Simulation summary

We ran r2SCAN on Y4BaO6 (space group Cmcm, orthorhombic) and found that its shear modulus is 66 GPa and its Young's modulus is 170 GPa.